Relaxed structures from a DFT study of these cases:
- an N dangling bond (backed by two Si) with S in place of the N near the interface of Si3N4 on the polar faces of GaN
- an N dangling bond (backed by two Si) near the interface of Si3N4 on the polar faces of GaN

They can include metastable forms and reference structures, such as a clean host or a free molecule. Learned potentials proposed many of the starting structures, and made any amorphous part.

A periodic cell (Ga75H20N145SSi50, charge +1, net moment 1 μB), relaxed in r2SCAN:
291
Lattice="11.4786 0 0 -0.4415 11.4701 0 -0.2932 -0.2245 23.9293" pbc="T T T"
H 7.248 10.298 0.028
N 10.161 1.24 0.445
N 0.032 6.645 0.557
N 9.187 4.414 0.694
N 1.69 0.44 0.841
N 6.994 1.971 0.8
N 6.142 4.99 0.79
N 2.17 8.862 0.836
N 10.541 9.644 0.786
N 4.305 11.091 0.8
N 3.84 2.724 0.865
N 0.761 3.579 0.855
N 3.06 5.781 0.869
N 8.307 7.363 0.936
N 5.266 8.081 0.902
N 7.42 10.408 1.016
Ga 8.738 2.506 1.259
Ga 9.234 10.978 1.32
Ga 0.406 1.685 1.365
Ga 5.697 3.176 1.425
Ga 10.949 4.886 1.435
Ga 4.753 6.267 1.428
Ga 1.788 7.035 1.375
Ga 10.135 7.852 1.36
Ga 0.844 10.189 1.388
Ga 6.535 0.278 1.457
Ga 3.373 0.906 1.468
Ga 2.584 4.096 1.484
Ga 7.854 5.57 1.479
Ga 3.918 9.337 1.504
Ga 6.999 8.619 1.566
N 0.358 1.742 3.339
N 8.797 2.506 3.273
N 10.107 7.849 3.317
N 9.222 10.939 3.299
N 6.535 0.197 3.407
N 3.474 0.948 3.414
N 5.656 3.26 3.38
N 2.571 4.005 3.42
N 10.967 4.835 3.35
N 7.878 5.551 3.393
N 4.815 6.316 3.394
N 1.694 7.09 3.358
N 3.91 9.362 3.42
N 0.817 10.124 3.362
N 7.003 8.613 3.468
Ga 1.682 0.45 3.991
Ga 10.093 1.237 3.991
Ga 7.014 1.996 3.965
Ga 3.902 2.734 4.034
Ga 0.803 3.509 4.003
Ga 9.212 4.267 3.989
Ga 6.103 5.03 4.027
Ga 3.025 5.808 3.993
Ga -0.051 6.604 4.022
Ga 8.353 7.337 4.022
Ga 2.122 8.862 4.025
Ga 10.533 9.649 3.976
Ga 7.458 10.427 4.008
Ga 5.23 8.082 4.063
Ga 4.345 11.156 4.059
N 7.007 1.982 5.935
N 9.215 4.27 5.939
N 10.53 9.642 5.935
N 1.687 0.452 5.963
N 10.094 1.219 5.954
N 3.901 2.738 5.984
N 0.809 3.505 5.958
N 6.114 5.028 5.968
N 3.022 5.799 5.956
N -0.065 6.578 5.968
N 8.344 7.339 5.962
N 5.226 8.088 5.996
N 2.13 8.868 5.974
N 7.455 10.408 5.959
N 4.342 11.153 6.002
Ga 6.56 0.202 6.594
Ga 3.445 0.959 6.618
Ga 0.38 1.726 6.62
Ga 8.765 2.487 6.581
Ga 5.673 3.239 6.591
Ga 2.576 4.018 6.6
Ga 10.98 4.784 6.59
Ga 7.884 5.548 6.563
Ga 4.783 6.294 6.602
Ga 1.712 7.079 6.596
Ga 10.103 7.873 6.599
Ga 7.004 8.618 6.573
Ga 3.895 9.364 6.609
Ga 0.809 10.145 6.617
Ga 9.217 10.906 6.602
N 8.761 2.487 8.534
N 5.664 3.228 8.546
N 10.992 4.781 8.544
N 7.878 5.556 8.501
N 1.718 7.073 8.54
N 10.108 7.893 8.549
N 6.995 8.613 8.518
N 6.547 0.182 8.558
N 3.444 0.955 8.577
N 0.389 1.719 8.594
N 2.577 4.007 8.564
N 4.784 6.277 8.553
N 3.893 9.343 8.55
N 0.818 10.136 8.59
N 9.217 10.899 8.562
Ga 9.204 4.291 9.118
Ga -0.056 6.59 9.134
Ga 8.334 7.344 9.115
Ga 5.234 8.07 9.136
Ga 10.086 1.216 9.183
Ga 6.995 1.969 9.169
Ga 3.896 2.736 9.208
Ga 0.831 3.503 9.234
Ga 6.128 5.009 9.15
Ga 3.012 5.785 9.201
Ga 2.134 8.845 9.211
Ga 7.448 10.382 9.169
Ga 4.317 11.128 9.163
Ga 1.703 0.431 9.273
Ga 10.545 9.667 9.27
N 9.196 4.328 11.043
N 8.343 7.362 11.033
N 10.063 1.229 11.124
N 6.995 1.948 11.139
N 6.139 4.972 11.11
N -0.063 6.62 11.057
N 5.244 8.026 11.078
N 7.438 10.371 11.136
N 4.277 11.075 11.104
N 3.896 2.735 11.176
N 0.827 3.514 11.241
N 3.004 5.775 11.163
N 2.147 8.807 11.17
N 1.71 0.411 11.261
N 10.553 9.723 11.305
Ga 10.954 4.854 11.642
Ga 6.489 0.135 11.667
Ga 8.775 2.551 11.676
Ga 5.673 3.202 11.741
Ga 7.873 5.609 11.704
Ga 4.798 6.234 11.704
Ga 10.088 7.883 11.723
Ga 6.997 8.572 11.692
Ga 3.93 9.264 11.735
Ga 3.485 0.935 11.849
Ga 0.345 1.697 11.843
Ga 1.669 7.031 11.808
Ga 9.132 10.982 11.844
Ga 2.603 4.019 11.906
Ga 0.923 10.08 11.977
H 3.718 1.087 13.434
H 0.187 1.548 13.383
N 6.162 -0.012 13.501
N 8.934 2.938 13.532
N 10.772 5.184 13.578
N 8.063 5.759 13.628
N 4.994 6.075 13.618
N 9.991 7.802 13.626
N 6.974 8.266 13.588
N 1.406 7.059 13.745
N 4.051 8.651 13.737
N 2.974 4.201 13.84
N 9.054 -0.031 13.9
N 5.598 3.11 13.876
N 1.544 9.746 13.923
H -0.038 4.519 13.989
H 6.572 3.382 14.069
Si 9.133 4.555 14.075
Si 8.392 7.401 14.142
H 4.246 9.588 14.123
Si 5.489 7.595 14.194
Si -0.232 6.811 14.261
H 0.431 2.679 14.439
Si 4.588 4.617 14.376
Si 5.712 1.32 14.519
Si 2.378 8.289 14.472
H 9.356 10.947 14.454
Si 6.999 11.128 14.586
Si 8.864 1.687 14.673
N 0.528 3.405 15.157
Si 0.832 10.514 15.197
N 7.302 1.337 15.272
Si 2.12 3.941 15.303
N 1.514 0.733 15.378
N 10.622 10.628 15.633
N 9.18 4.313 15.746
N 4.719 0.47 15.779
N 10.105 1.831 15.878
N 3.255 2.73 15.925
N 5.683 7.631 15.907
N 8.455 7.831 15.851
N 6.599 10.152 15.909
Si 3.077 1.077 16
N -0.4 6.772 16.012
N 4.696 4.765 16.108
Si -0.113 0.78 16.235
Si 10.589 3.456 16.182
N 2.801 8.013 16.165
H 9.008 5.106 16.35
N 1.949 5.265 16.421
Si 7.033 8.565 16.442
N 1.208 9.928 16.821
Si 9.787 7.563 16.895
Si 4.367 7.934 16.899
Si 5.291 10.867 16.886
Si 4.507 3.296 17.032
H 6.422 2.064 17.076
Si 3.453 5.399 17.216
Si 0.48 5.758 17.167
Si -0.421 10.177 17.261
N 4.218 9.609 17.475
N 11.066 4.207 17.618
Si 2.478 9.171 17.575
N 5.678 2.325 17.729
H 6.804 6.037 17.846
N -0.206 0.295 17.946
N 10.254 8.906 17.928
S 2.637 0.925 18.054
N 9.389 6.423 18.095
N 4.079 6.698 18.105
N 6.853 0.109 18.161
N 3.476 4.001 18.218
N 7.066 8.76 18.153
H 8.766 2.14 18.614
N 0.592 6.76 18.591
Si 7.918 5.986 18.805
Si 7.371 10.35 18.879
N 9.649 2.207 19.116
Si 2.661 2.799 19.052
Si 10.058 3.89 19.064
Si 5.94 1.256 19.169
N 8.35 4.42 19.342
N 2.11 8.864 19.319
Si 10.363 0.683 19.406
Si 10.554 6.522 19.381
N 8.974 10.673 19.504
Si 10.101 9.299 19.635
Si 6.498 8.125 19.73
Si 4.276 6.287 19.845
Si 1.598 7.284 19.941
N 5 -0.036 19.994
N 1.257 3.054 20.002
N 10.915 4.991 20.085
N 3.775 2.343 20.226
N 5.421 4.907 20.178
N 2.556 5.872 20.272
N 7.496 6.862 20.255
N 9.893 7.782 20.323
N 4.888 7.933 20.279
N 6.638 9.758 20.321
N 6.394 2.48 20.37
Si 7.122 4.04 20.452
N 2.153 0.338 20.581
Si 1.098 4.685 20.646
N -0.021 9.908 20.555
Si 1.723 10.073 20.577
Si 4.908 3.384 20.804
Si 4.785 9.746 20.823
Si 3.795 0.757 20.854
N 10.983 0.939 21.136
Si 1.114 1.612 21.098
H -0.389 10.708 21.089
Si 8.692 7.38 21.482
H 0.151 8.243 21.517
N 0.7 7.385 21.564
N 3.142 9.893 21.676
Si 7.262 10.105 21.925
N 8.358 0.296 22.151
N 7.37 4.305 22.185
N 0.766 4.852 22.346
N 8.205 8.757 22.324
N 9.546 6.04 22.373
N 5.533 10.147 22.418
H 7.562 0.826 22.53
N 4.094 0.949 22.52
Si 9.799 1.266 22.511
N 10.128 3.044 22.526
N 4.538 3.651 22.457
N 1.677 2.323 22.563
H 5.519 6.131 22.584
Si -0.168 6.261 22.673
Si 8.976 4.405 22.851
Si 5.805 4.735 22.978
Si 4.058 10.828 22.987
Si 3.436 2.421 23.078
Si 0.379 3.37 23.068
H 1.936 8.633 23.744
H 10.175 9.402 23.695
H 5.01 7.908 23.811
H 7.959 7.283 23.854

A periodic cell (Ga75H20N145SSi50, charge +2), relaxed in r2SCAN:
291
Lattice="11.4786 0 0 -0.4415 11.4701 0 -0.2932 -0.2245 23.9293" pbc="T T T"
H 7.288 10.265 0.02
N 10.16 1.243 0.436
N 0.033 6.654 0.569
N 9.193 4.418 0.694
N 1.685 0.441 0.828
N 6.989 1.975 0.785
N 3.832 2.726 0.846
N 0.766 3.575 0.845
N 6.148 4.998 0.805
N 2.169 8.866 0.835
N 10.54 9.647 0.788
N 4.291 11.103 0.774
N 3.062 5.786 0.867
N 8.309 7.366 0.942
N 5.266 8.088 0.902
N 7.419 10.408 1.009
Ga 8.732 2.511 1.256
Ga 9.234 10.979 1.322
Ga 6.534 0.279 1.44
Ga 0.405 1.684 1.364
Ga 5.693 3.18 1.419
Ga 10.956 4.886 1.436
Ga 4.753 6.273 1.435
Ga 1.792 7.039 1.383
Ga 10.134 7.857 1.369
Ga 0.843 10.193 1.39
Ga 3.363 0.914 1.463
Ga 2.586 4.101 1.482
Ga 7.861 5.574 1.489
Ga 3.918 9.346 1.496
Ga 6.999 8.619 1.571
N 0.359 1.742 3.338
N 8.796 2.507 3.268
N 10.972 4.834 3.349
N 10.108 7.849 3.323
N 9.222 10.94 3.297
N 6.534 0.197 3.394
N 3.474 0.95 3.409
N 5.655 3.26 3.376
N 2.573 4.005 3.418
N 7.881 5.551 3.4
N 4.816 6.318 3.398
N 1.697 7.09 3.361
N 3.912 9.367 3.413
N 0.818 10.126 3.363
N 7.004 8.613 3.472
Ga 1.683 0.451 3.992
Ga 10.093 1.238 3.987
Ga 7.013 1.995 3.959
Ga 3.902 2.734 4.034
Ga 0.806 3.509 4.002
Ga 9.216 4.266 3.989
Ga 6.104 5.03 4.026
Ga 3.027 5.807 3.996
Ga -0.048 6.604 4.024
Ga 8.355 7.338 4.027
Ga 2.125 8.863 4.023
Ga 10.533 9.649 3.976
Ga 7.457 10.428 4.004
Ga 5.23 8.084 4.062
Ga 4.346 11.158 4.055
N 7.009 1.981 5.933
N 9.219 4.268 5.938
N 10.531 9.639 5.934
N 1.691 0.45 5.969
N 10.095 1.217 5.951
N 3.903 2.734 5.989
N 0.813 3.504 5.958
N 6.116 5.025 5.969
N 3.024 5.795 5.959
N -0.062 6.576 5.969
N 8.345 7.337 5.965
N 5.228 8.086 5.997
N 2.133 8.865 5.973
N 7.456 10.407 5.958
N 4.344 11.153 6.005
Ga 6.565 0.2 6.589
Ga 3.449 0.957 6.62
Ga 0.378 1.727 6.612
Ga 8.768 2.485 6.577
Ga 5.676 3.237 6.588
Ga 2.578 4.016 6.602
Ga 10.983 4.782 6.59
Ga 7.887 5.545 6.561
Ga 4.785 6.29 6.603
Ga 1.715 7.075 6.596
Ga 10.105 7.869 6.598
Ga 7.006 8.616 6.572
Ga 3.897 9.359 6.606
Ga 0.81 10.137 6.608
Ga 9.22 10.904 6.599
N 8.765 2.485 8.531
N 5.667 3.225 8.549
N 10.999 4.775 8.545
N 7.881 5.55 8.501
N 1.724 7.067 8.543
N 10.112 7.886 8.549
N 6.998 8.608 8.518
N 6.555 0.18 8.559
N 3.448 0.95 8.602
N 0.387 1.72 8.591
N 2.58 4.001 8.573
N 4.786 6.269 8.556
N 3.897 9.337 8.553
N 0.818 10.124 8.585
N 9.222 10.894 8.562
Ga 9.21 4.289 9.115
Ga -0.052 6.585 9.134
Ga 8.338 7.337 9.113
Ga 5.24 8.06 9.135
Ga 4.337 11.112 9.144
Ga 1.68 0.42 9.236
Ga 10.086 1.212 9.18
Ga 7.003 1.969 9.164
Ga 3.904 2.747 9.199
Ga 0.833 3.501 9.242
Ga 6.133 5.007 9.153
Ga 3.015 5.781 9.211
Ga 2.137 8.837 9.211
Ga 7.455 10.375 9.167
Ga 10.545 9.656 9.268
N 9.203 4.326 11.04
N 8.347 7.355 11.031
N 10.07 1.221 11.123
N 7.007 1.951 11.132
N 6.142 4.964 11.114
N -0.058 6.615 11.056
N 5.248 8.015 11.078
N 7.443 10.365 11.137
N 4.296 11.061 11.122
N 3.904 2.725 11.22
N 3.006 5.758 11.174
N 2.152 8.802 11.172
N 1.689 0.394 11.255
N 0.832 3.506 11.251
N 10.56 9.715 11.305
Ga 3.463 0.917 11.609
Ga 10.958 4.852 11.647
Ga 6.52 0.146 11.669
Ga 8.789 2.551 11.671
Ga 7.88 5.603 11.705
Ga 4.798 6.222 11.713
Ga 10.091 7.873 11.724
Ga 7.003 8.562 11.69
Ga 3.933 9.236 11.743
Ga 5.7 3.2 11.76
Ga 1.672 7.021 11.81
Ga 9.142 10.973 11.844
Ga 0.335 1.702 11.851
Ga 2.588 4.024 11.969
Ga 0.92 10.055 11.987
H 0.224 1.519 13.394
N 6.198 0.059 13.502
N 8.971 2.931 13.525
N 10.787 5.185 13.582
N 8.075 5.748 13.627
N 4.989 6.06 13.626
N 9.996 7.802 13.627
N 6.979 8.254 13.584
N 1.406 7.077 13.742
N 4.066 8.647 13.734
H 3.448 1.196 13.808
N 9.083 -0.041 13.887
N 5.631 3.114 13.893
N 2.969 4.133 13.875
N 1.58 9.77 13.929
H -0.017 4.527 14
H 6.59 3.443 14.086
Si 9.152 4.55 14.075
Si 8.398 7.392 14.139
H 4.266 9.576 14.131
Si 5.498 7.576 14.192
Si -0.224 6.813 14.264
H 0.422 2.698 14.446
Si 4.558 4.604 14.379
H 9.385 10.934 14.447
Si 2.392 8.288 14.462
Si 5.848 1.375 14.564
Si 7.033 11.124 14.583
Si 8.927 1.68 14.665
N 0.528 3.416 15.168
Si 0.835 10.49 15.216
N 7.391 1.336 15.314
N 1.544 0.696 15.447
Si 3.192 1.134 15.36
Si 2.137 3.899 15.351
N 10.623 10.633 15.617
N 9.184 4.303 15.747
N 4.79 0.505 15.767
N 8.458 7.825 15.848
N 10.141 1.832 15.88
N 5.693 7.625 15.904
N 6.61 10.15 15.896
N -0.397 6.772 16.017
N 3.143 2.624 16.108
N 4.668 4.71 16.106
Si -0.084 0.781 16.24
Si 10.599 3.462 16.194
N 2.816 8.016 16.152
H 8.99 5.092 16.349
N 1.956 5.258 16.444
Si 7.039 8.565 16.435
N 1.173 9.895 16.831
Si 9.783 7.555 16.893
Si 4.383 7.944 16.894
Si 5.304 10.887 16.87
Si 4.453 3.249 17.047
H 6.409 2.084 17.075
Si 3.472 5.403 17.212
Si 0.486 5.761 17.173
Si -0.459 10.164 17.244
N 4.22 9.631 17.449
Si 2.482 9.167 17.524
N 11.063 4.219 17.631
N 5.668 2.325 17.737
H 6.794 6.05 17.85
N 11.221 0.273 17.933
N 10.222 8.905 17.929
N 6.889 0.125 18.14
N 9.382 6.432 18.104
N 4.095 6.709 18.099
N 7.063 8.768 18.148
S 2.426 0.942 18.34
N 3.504 4.04 18.256
H 8.802 2.164 18.539
N 0.58 6.772 18.598
Si 7.909 6 18.808
Si 7.38 10.356 18.866
Si 5.993 1.282 19.146
N 9.642 2.223 19.113
Si 2.655 2.907 19.105
Si 10.053 3.915 19.073
N 8.345 4.436 19.345
N 2.127 8.853 19.268
Si 10.338 0.69 19.386
Si 10.54 6.549 19.388
N 8.97 10.677 19.524
Si 10.101 9.318 19.63
Si 6.493 8.142 19.728
Si 4.279 6.309 19.841
N 5.027 0.014 19.948
Si 1.595 7.293 19.931
N 1.227 3.144 20.005
N 2.196 0.441 20.142
N 10.89 5.026 20.104
N 5.429 4.943 20.196
N 3.745 2.417 20.286
N 2.555 5.897 20.278
N 7.495 6.885 20.257
N 9.896 7.815 20.341
N 4.877 7.967 20.272
N 6.628 9.783 20.307
N 6.391 2.505 20.369
Si 7.128 4.062 20.461
N 0.013 9.946 20.526
Si 1.737 10.066 20.452
Si 1.074 4.752 20.669
Si 3.828 0.8 20.8
Si 4.92 3.424 20.82
Si 4.789 9.794 20.775
Si 1.08 1.707 21.025
N 11.003 0.952 21.104
H -0.352 10.742 21.069
Si 8.683 7.405 21.49
H 0.154 8.257 21.52
N 0.707 7.402 21.567
N 3.091 10.009 21.586
Si 7.244 10.128 21.915
N 8.352 0.316 22.139
N 7.374 4.322 22.192
N 8.179 8.781 22.325
N 0.76 4.87 22.367
N 9.542 6.066 22.385
N 5.492 10.178 22.382
H 7.564 0.856 22.523
N 4.007 0.952 22.476
Si 9.796 1.276 22.515
N 1.662 2.309 22.522
N 10.127 3.051 22.513
N 4.556 3.666 22.476
H 5.53 6.151 22.602
Si -0.172 6.282 22.692
Si 8.977 4.423 22.855
Si 5.815 4.756 22.996
Si 4.026 10.855 22.965
Si 3.427 2.449 23.058
Si 0.368 3.372 23.061
H 1.919 8.627 23.742
H 10.175 9.404 23.697
H 5.015 7.904 23.811
H 7.959 7.276 23.86

A periodic cell (Ga75H20N145SSi50, charge +3, net moment 1 μB), relaxed in r2SCAN:
291
Lattice="11.4786 0 0 -0.4415 11.4701 0 -0.2932 -0.2245 23.9293" pbc="T T T"
H 7.221 10.323 0.012
N 10.158 1.244 0.437
N 0.023 6.653 0.548
N 9.183 4.418 0.686
N 6.984 1.98 0.782
N 6.139 5 0.771
N 2.172 8.875 0.8
N 10.531 9.654 0.752
N 4.303 11.095 0.791
N 3.837 2.736 0.851
N 0.746 3.596 0.851
N 8.292 7.371 0.912
N 5.259 8.095 0.871
N 1.68 0.48 1.005
N 3.045 5.79 1.017
N 7.413 10.418 0.999
Ga 8.721 2.518 1.255
Ga 10.106 7.86 1.343
Ga 9.218 10.987 1.311
Ga 0.306 1.762 1.396
Ga 5.709 3.192 1.421
Ga 10.926 4.906 1.434
Ga 4.839 6.295 1.428
Ga 1.706 7.098 1.396
Ga 0.812 10.13 1.381
Ga 6.545 0.29 1.456
Ga 3.47 0.933 1.489
Ga 2.544 4.012 1.508
Ga 7.86 5.578 1.468
Ga 3.924 9.348 1.498
Ga 7.001 8.636 1.553
N 0.355 1.748 3.336
N 8.793 2.513 3.262
N 10.961 4.843 3.343
N 1.692 7.096 3.341
N 10.104 7.859 3.297
N 0.816 10.145 3.325
N 9.216 10.946 3.282
N 6.529 0.206 3.397
N 3.466 0.957 3.406
N 5.65 3.268 3.368
N 2.564 4.019 3.414
N 7.869 5.56 3.378
N 4.795 6.319 3.365
N 6.994 8.618 3.45
N 3.904 9.37 3.404
Ga 1.678 0.462 4.018
Ga 10.073 1.238 4
Ga 7.012 2.002 3.973
Ga 3.909 2.747 4.049
Ga 0.786 3.527 4.021
Ga 9.2 4.274 3.992
Ga 6.104 5.032 4.028
Ga 3.019 5.818 4.021
Ga -0.07 6.61 4.026
Ga 8.346 7.345 4.021
Ga 2.127 8.878 4.028
Ga 10.517 9.657 3.974
Ga 7.45 10.432 4.009
Ga 5.228 8.095 4.061
Ga 4.351 11.159 4.067
N 10.091 1.224 5.946
N 7.003 1.989 5.928
N 9.21 4.276 5.93
N 8.341 7.346 5.949
N 10.531 9.649 5.918
N 7.451 10.413 5.949
N 1.684 0.456 5.959
N 3.896 2.743 5.979
N 0.806 3.51 5.954
N 6.106 5.037 5.955
N 3.017 5.805 5.954
N -0.067 6.585 5.956
N 5.221 8.091 5.981
N 2.122 8.875 5.957
N 4.337 11.159 5.994
Ga 6.559 0.207 6.601
Ga 3.444 0.963 6.632
Ga 0.372 1.73 6.633
Ga 8.76 2.493 6.588
Ga 5.672 3.246 6.599
Ga 2.572 4.021 6.617
Ga 10.972 4.79 6.597
Ga 7.88 5.556 6.566
Ga 4.782 6.3 6.615
Ga 1.705 7.086 6.606
Ga 10.098 7.88 6.601
Ga 7.001 8.623 6.577
Ga 3.892 9.368 6.614
Ga 0.802 10.148 6.629
Ga 9.213 10.91 6.606
N 8.759 2.49 8.529
N 5.662 3.232 8.541
N 10.99 4.784 8.538
N 7.874 5.559 8.495
N 1.716 7.076 8.537
N 10.106 7.897 8.542
N 6.992 8.615 8.511
N 3.89 9.345 8.543
N 6.545 0.185 8.553
N 3.442 0.958 8.575
N 0.387 1.721 8.591
N 2.575 4.01 8.564
N 4.782 6.28 8.551
N 0.816 10.138 8.586
N 9.216 10.901 8.555
Ga 9.201 4.294 9.122
Ga -0.06 6.594 9.139
Ga 8.332 7.346 9.119
Ga 5.233 8.074 9.143
Ga 10.083 1.218 9.189
Ga 6.994 1.971 9.175
Ga 3.895 2.738 9.216
Ga 0.827 3.506 9.242
Ga 6.127 5.011 9.159
Ga 3.01 5.789 9.209
Ga 2.133 8.848 9.22
Ga 7.447 10.385 9.174
Ga 4.316 11.129 9.17
Ga 1.701 0.433 9.282
Ga 10.542 9.67 9.279
N 9.195 4.328 11.041
N 8.343 7.362 11.032
N 10.062 1.23 11.123
N 6.995 1.949 11.137
N 6.139 4.972 11.11
N -0.063 6.621 11.056
N 5.244 8.026 11.078
N 7.439 10.372 11.133
N 4.277 11.074 11.103
N 3.897 2.734 11.177
N 0.827 3.515 11.239
N 3.005 5.774 11.164
N 2.148 8.807 11.169
N 1.709 0.411 11.258
N 10.552 9.724 11.302
Ga 10.952 4.855 11.646
Ga 6.49 0.135 11.669
Ga 8.775 2.552 11.68
Ga 5.675 3.201 11.747
Ga 7.874 5.609 11.708
Ga 4.799 6.234 11.708
Ga 10.088 7.884 11.727
Ga 6.998 8.574 11.695
Ga 3.93 9.264 11.742
Ga 0.344 1.696 11.846
Ga 1.668 7.031 11.81
Ga 3.483 0.932 11.854
Ga 2.605 4.017 11.901
Ga 9.131 10.984 11.851
Ga 0.923 10.078 11.98
H 3.706 1.083 13.434
H 0.188 1.552 13.385
N 6.166 -0.013 13.501
N 8.933 2.937 13.534
N 10.773 5.18 13.579
N 8.064 5.757 13.63
N 4.996 6.073 13.62
N 9.995 7.799 13.627
N 6.978 8.265 13.589
N 1.413 7.05 13.745
N 4.054 8.65 13.739
N 2.985 4.204 13.846
N 9.059 -0.035 13.897
N 5.606 3.108 13.877
N 1.544 9.738 13.919
H -0.037 4.515 13.989
H 6.583 3.376 14.064
Si 9.133 4.552 14.078
Si 8.396 7.398 14.143
H 4.247 9.587 14.126
Si 5.492 7.596 14.196
Si -0.229 6.806 14.261
H 0.436 2.681 14.442
Si 4.609 4.614 14.386
Si 5.722 1.317 14.523
Si 2.383 8.285 14.472
H 9.361 10.943 14.452
Si 7.005 11.123 14.584
Si 8.868 1.684 14.675
N 0.532 3.407 15.161
Si 0.836 10.512 15.193
N 7.309 1.331 15.277
Si 2.123 3.942 15.311
N 1.516 0.732 15.373
N 10.625 10.624 15.63
N 4.722 0.471 15.778
N 9.185 4.312 15.751
N 10.11 1.829 15.881
N 3.264 2.733 15.91
N 5.688 7.625 15.909
N 8.46 7.825 15.853
N 6.604 10.147 15.909
Si 3.077 1.077 15.996
N -0.393 6.767 16.014
N 4.71 4.761 16.116
Si -0.107 0.777 16.227
Si 10.592 3.454 16.186
N 2.806 8.009 16.166
H 9.008 5.106 16.352
N 1.959 5.263 16.427
Si 7.038 8.56 16.439
N 1.212 9.925 16.817
Si 9.793 7.558 16.892
Si 4.372 7.932 16.898
Si 5.293 10.864 16.878
Si 4.515 3.288 17.03
H 6.431 2.059 17.079
Si 3.464 5.392 17.219
Si 0.488 5.754 17.165
Si -0.416 10.171 17.255
N 4.224 9.606 17.478
N 11.075 4.201 17.626
Si 2.484 9.172 17.566
N 5.688 2.321 17.735
N -0.199 0.289 17.944
H 6.807 6.029 17.851
N 10.263 8.899 17.928
S 2.659 0.913 18.052
N 9.398 6.417 18.097
N 4.084 6.693 18.11
N 6.857 0.101 18.162
N 3.482 3.99 18.222
N 7.073 8.752 18.153
H 8.786 2.139 18.587
N 0.602 6.751 18.597
Si 7.927 5.982 18.803
Si 7.377 10.342 18.873
Si 2.662 2.782 19.044
N 9.65 2.201 19.124
Si 10.069 3.884 19.068
Si 5.949 1.244 19.165
N 2.118 8.861 19.32
Si 10.362 0.672 19.387
N 8.362 4.419 19.351
Si 10.562 6.517 19.378
N 8.978 10.663 19.507
Si 10.11 9.291 19.628
Si 6.504 8.119 19.722
Si 4.283 6.289 19.839
Si 1.609 7.283 19.932
N 5.008 -0.042 20.007
N 1.267 3.045 20.024
N 10.93 4.987 20.101
N 3.758 2.34 20.248
N 5.426 4.908 20.189
N 2.564 5.869 20.283
N 7.502 6.859 20.258
N 9.907 7.774 20.327
N 4.895 7.929 20.284
N 6.644 9.752 20.321
N 6.386 2.476 20.375
Si 7.121 4.033 20.44
N 2.151 0.324 20.607
Si 1.121 4.686 20.638
N -0.018 9.896 20.564
Si 1.725 10.065 20.574
Si 3.792 0.748 20.85
Si 4.904 3.382 20.791
Si 4.795 9.735 20.816
N 10.978 0.933 21.136
Si 1.11 1.594 21.09
H -0.389 10.697 21.091
Si 8.697 7.382 21.471
H 0.161 8.241 21.52
N 0.714 7.384 21.575
N 3.15 9.88 21.685
Si 7.275 10.097 21.915
N 8.357 0.296 22.152
N 7.369 4.302 22.181
N 8.222 8.755 22.332
N 0.802 4.85 22.365
N 9.552 6.035 22.373
N 5.546 10.134 22.425
H 7.554 0.828 22.509
N 4.092 0.941 22.527
Si 9.794 1.267 22.475
N 10.127 3.047 22.525
N 4.521 3.663 22.455
N 1.649 2.269 22.602
H 5.51 6.142 22.579
Si -0.168 6.259 22.647
Si 8.972 4.41 22.838
Si 5.81 4.741 22.946
Si 4.072 10.818 22.967
Si 3.442 2.416 23.054
Si 0.362 3.364 23.052
H 1.936 8.631 23.706
H 10.136 9.396 23.661
H 7.944 7.302 23.83
H 5.017 7.936 23.781
